DFT results

* C14 ReBe2: DFT (r2SCAN) (remark: not checked against measurements) squared Drude plasma energy (along a) 28.4 eV², squared Drude plasma energy (along c) 43.3 eV²
* β-Ga2O3 (C2/m) with Sn on 1.67% of the Ga sites (6.3×10²⁰ cm⁻³), periodic array of neutral dopants, site beside 6 O, at the undoped r2SCAN lattice, site symmetry m, no spin-orbit coupling: LAK on r2SCAN geometries (remark: not checked against measurements) band velocity relative to the undoped band's (corrected for the array's band folding, at the Fermi surface) 1, spectral weight kept by the unfolded band (at the Fermi surface) 98 %, share of the band on Sn (at the Fermi surface) 3.0 %, share of the band on the replaced atom before doping (at the Fermi surface) 0.9 %
* amorphous 4:2:3 indium-gallium-zinc oxide, Zn atom (neighbours O at 1.93, 1.98, 1.99 and 2.02 Å; nearest metal Zn at 3.08 Å), defect-free, quenched sample 3: DFT (r2SCAN) (remark: not checked against measurements; a learned potential made the glass) initial-state Zn 1s binding-energy shift (relative to its element's mean in the defect-free film) -0.40 eV
* the gas-phase dissociative ionization e⁻ + Ru(EtCp)Et(CO)2 → RuEt(CO)2⁺ + EtCp + 2 e⁻: r2SCAN-D4//ωB97X-D3(BJ) (remark: not checked against measurements) thermochemical threshold energy at 0 K 10.66 eV
* InGaZnO4 (amorphous, 6.9 surface OH per nm²), Cl atom (bonded to Ta; Cl-Ta 2.29 Å; one of 2 alike) of intact adsorbed TaCl5, coverage 0.86 per nm²: HSE06 ΔSCF on r2SCAN+rVV10 geometries (remark: its lab check passed, but had no case like this; one small patch, and a learned potential made the glass; the surface is metastable, as it has a lower form; at best metastable, as a reacted form is lower; a bond of the surface opens) core-level Cl 2p3/2 binding energy (from the vacuum level of the adsorbate-free surface, calibrated to one measured line) 204.03 eV
* (0001)-oriented beta-Si3N4 with surface concentrations of 6.0 NH2/nm2 and 6.0 NH/nm2, reaction N-H* + SiH3(NiPr2) → N-SiH2(NiPr2)* + H2 (first ligand exchange), 1.50 nm² cell: transition-state theory on r2SCAN+rVV10 (remark: this method missed its lab check on barriers; a higher saddle may lie on the way) log10 of the rate constant of crossing the barrier in s⁻¹ (from the adsorbed state, 100 °C) -5.7, log10 of the rate constant of crossing the barrier in s⁻¹ (from the adsorbed state, 200 °C) -2.0, log10 of the rate constant of crossing the barrier in s⁻¹ (from the adsorbed state, 300 °C) 0.4, log10 of the rate constant of crossing the barrier in s⁻¹ (from the adsorbed state, 400 °C) 2.2
* the sublimation 1/2 Al2(C8H15N2)2(Me)4(s) → AlC10H21N2(g) (C8H15N2 has SMILES CC(C)(C)N=C1CCC[N-]1), molecular crystal, space group P21/c, 4 formula units per primitive cell: PBE0-D4//rev-vdW-DF2 (remark: the same calculation in rev-vdW-DF2 missed its lab check on differences between like compounds) static sublimation energy (no vibrations) 107.5 kJ/mol, sublimation enthalpy at 298 K (estimated as the static energy minus 2RT) 102.6 kJ/mol
* GeH4 on AlN(0001) with 75% of top Al sites capped by NH2 and 25% by NH3, coverage 1.00 per nm², intact: r2SCAN+rVV10 (remark: not checked against measurements; the slab has an unscreened polarization field) adsorption energy (negative if bound) -0.22 eV
* SiO2 on the polar faces of 4H-SiC (model 2), C atom (bonded to 4 Si at 1.74 to 1.84 Å; 2.2 Å from the defect's centre; 1.8 Å into the 4H-SiC from the interface at the Si face (0001) of 4H-SiC) at a C dangling bond (backed by three Si, a C adatom over a second-layer C) (charge 0; spin moment 1 μB; 0.4 Å into the amorphous SiO2 from the interface at the Si face (0001) of 4H-SiC) in a stack: PBEsol ΔSCF on HSE06 geometries (remark: atoms' shifts narrowly missed their lab check; one small model of the interface; the mean of any spin-split line) core-level C 1s binding-energy shift (relative to the same atom without the defect) 0.31 eV
* gas-phase ion-pair formation e⁻ + EtCOOH → CH3CHC(O)OH⁺ + H⁻ + e⁻, parent molecule: propionic acid: PBE0-D3(BJ)//ωB97X-D3(BJ) (remark: not checked against measurements) thermochemical threshold energy at 0 K 11.69 eV
* Hf(NEtMe)4 adsorbed on bare CoSi2(111), ending in a Si-Co-Si trilayer, coverage 0.91 per nm², intact: rev-vdW-DF2 shortest bond from adsorbate N to surface Si 1.89 Å
* amorphous SiO2 with 4.1 OH per nm², etch step (*O)SiF3 + HCl(g) → *OH + SiClF3(g) (HCl breaking the last Si-O back bond; once the site has reacted with 1 HF), at a site where one Si atom starts bonded to F at 1.56, F at 1.57, F at 1.57, O at 1.59 Å, 1.45 nm² cell: transition-state theory on rev-vdW-DF2//r2SCAN+rVV10 (remark: r2SCAN+rVV10 missed its lab check on barriers; one patch of a glass that a learned potential made; one site of one small amorphous model; the surface is metastable, as it has a lower form) log10 of the rate of crossing the barrier in s⁻¹ (from the gas at 1 Torr, per free site, 25 °C) -14.7, log10 of the rate of crossing the barrier in s⁻¹ (from the gas at 1 Torr, per free site, 250 °C) -7.6, log10 of the rate of crossing the barrier in s⁻¹ (from the gas at 1 Torr, per free site, 600 °C) -3.7, log10 of the rate constant of crossing the barrier in s⁻¹ (from the adsorbed state, 25 °C) -9.5, log10 of the rate constant of crossing the barrier in s⁻¹ (from the adsorbed state, 250 °C) -0.4, log10 of the rate constant of crossing the barrier in s⁻¹ (from the adsorbed state, 600 °C) 4.5
* a-Al2O3 with an OH site density of 7.2 sites/nm², reaction B2H6 → B2H6* (in which its B-H bond parts), 1.11 nm² cell, gas at 10 Pa: transition-state theory on rev-vdW-DF2//r2SCAN+rVV10 (remark: this method missed its lab check on sticking probabilities; includes a surface proton's move; one patch of a glass that a learned potential made; the slab has a lower form; with estimated vibrations) Arrhenius activation energy of the reaction from the adsorbed state (250 °C) 0.38 eV, log10 of the rate constant of the reaction from the adsorbed state in s⁻¹ (250 °C) 8.3, log10 of the forward rate per site in s⁻¹, ignoring the reverse reaction (250 °C) 1.0
* Mo in place of one Ti atom 2.2 Å below the Ti(0001) surface: rev-vdW-DF2 (remark: this method missed its lab check on pure metals; magnetic, but relaxed without spin; reference state: run without spin, though it may be magnetic) segregation energy (from the like site 4.5 Å deep, negative if this site is favored) -0.05 eV
* antipolar orthorhombic (Pbca) Hf0.5Zr0.5O2 with Ce on 25% of the cation sites, stress-free, one quasi-random Hf12Zr12Ce8O64 cell: DFT (r2SCAN) (remark: not checked against measurements) energy relative to the polar Pca21 phase 2.2 meV per formula unit
* aqueous-phase reaction between Si(OH)(CH3)2(OSiH3) and H2O forming Si(OH)2(CH3)2 and SiH3(OH), undissociated molecules at 1 mol/L in pure water, no explicit solvent: PBE0-D3(BJ)/SMD//B3LYP-D4 (remark: checked against only a few measurements) Gibbs energy of reaction at 25 °C 7.6 kJ/mol
* SiO2/Si(110), Si dangling bond (backed by three Si, a centre of the Pb family) near the interface, 0.7 Å into the Si from interface 2, total charge 0, reaction: Si• + HF → Si-F + H: hybrid DFT (HSE06) (remark: one path at one site in one model; the released atom ends up bonded, not free; an end point may not be fully relaxed; more than one step, with one saddle converged; not checked against measurements) energy of the transition state relative to the neutral dangling bond alone and HF in the gas 1.23 eV
* Si(nPr)(OMe)3 adsorbed on hydroxylated monoclinic HfO2(-111), with 2.3 terminal OH and 2.3 bridging OH per nm², coverage 0.76 per nm², intact: r2SCAN+rVV10 (remark: not checked against measurements) adsorption energy (negative if bound) -2.32 eV
* bixbyite In2O3 (Ia-3), interstitial Al, charge +3, no free-carrier scattering, 1e20 defects/cm³: r2SCAN + T-matrix and Boltzmann transport (remark: this method missed its lab check on dopants that give free carriers; the defect's scattering is probably a little low) lattice thermal conductivity at 300 K (with only the defect's force-constant change, as if it had no mass) 8.90 W/(m K)
* Se on Sn's site in free-standing monolayer SnSe (puckered): hybrid DFT (HSE06) (remark: the same atoms are lower as another defect; one charge is never the lowest in HSE06 (negative U); such values missed their lab check) transition level above valence band (+1/0) -0.09 eV, transition level below conduction band (+1/0) 1.69 eV, transition level relative to the vacuum level (+1/0) -4.86 eV
* gaseous Al(CH2CHCH2)(CH3)2, 10 Pa in 100 Pa of N2: unimolecular rate theory on ωB97M-V//PBE0-D3(BJ) (remark: this method missed its lab check on main-group rates) log10 of an upper bound on the total one-step unimolecular decomposition rate in s⁻¹ (100 °C) -13.2, log10 of an upper bound on the total one-step unimolecular decomposition rate in s⁻¹ (200 °C) -7.6, log10 of an upper bound on the total one-step unimolecular decomposition rate in s⁻¹ (300 °C) -4.0, log10 of an upper bound on the total one-step unimolecular decomposition rate in s⁻¹ (400 °C) -1.4, temperature at which an upper bound on the total one-step unimolecular decomposition rate reaches 0.01 s⁻¹ 375 °C
* amorphous SiC:H dielectric whose H atomic fraction is 42% (represented by Si40C44H60), reaction Si-Si + H2O → Si-OH + H-Si of one molecule with one Si-Si bond, at one 2.41 Å bond picked as typical, with the attacked Si bonded to 3 C and 1 Si, and the leaving Si to 3 C and 1 Si at angles of 100°, 104° and 118° to the bond: rev-vdW-DF2 on r2SCAN+rVV10 geometries (remark: the same calculation in r2SCAN+rVV10 missed its lab check on reaction energies; the glass is a bond-switching model) reaction energy (from the free gas and the empty glass, negative if favourable) -0.06 eV
* Ge (Fd-3m) with Sb on 1.85% of the Ge sites (8.1×10²⁰ cm⁻³), periodic array of neutral dopants, at the undoped r2SCAN lattice, no spin-orbit coupling, conduction band edge taken at L: DFT (r2SCAN) (remark: the same calculation in HSE06 missed its lab check) rise of the absorption edge (undoped host with as many electrons in rigid bands) 0.525 eV, optical effective mass (undoped host with as many electrons in rigid bands) 0.176 m_e, unscreened plasma energy (undoped host with as many electrons in rigid bands) 2.52 eV
* CH3C* → CH2C* + H* on Al/Sc-terminated Al3Sc(111): RPBE//rev-vdW-DF2 (remark: not checked against measurements) reaction energy (each species adsorbed separately) -0.05 eV